First-principles data

Crystal	Space group	Case	Method	Remark	Result
2H-Br2La	-	two-dimensional (2D) nanosheet, 4 layers	PBE+D3(BJ)	-	D(E) averaged from about 0.2 eV below to about 0.2 eV above EF 1.471 states/eV per atom
monoclinic Ge2O8SiSn	#5	-	r2SCAN meta-GGA	-	hole effective mass (harmonic mean over directions) 3.094 mₑ
tetragonal Ba2MoO8W	#82	-	SCAN	doubtful	average electron effective mass 2.03 mₑ
triclinic Al3As3Ga2InP3	#1	-	WC	-	average electron effective mass 0.10 mₑ
SnTe2	I41/amd	neutral Sn-on-Te antisite, 24-atom cell, Te-rich	DFT-LDA	-	formation energy E_f 0.25 eV
(001) orthorhombic BiCdClS2 surface	#62	6.3 Å film	DFT (PBEsol)	-	ionisation energy 5.43 eV
hexagonal CaGa2P2	#194	point defect V_P^0, 30-atom cell, from the pure elements	PET-OMat-S (machine-learned potential)	-	formation energy E_f 2.60 eV
NaLiNb2O6	R3	-	SevenNet-l3i5 (machine-learned potential)	-	V/N 12.0 Å^3/atom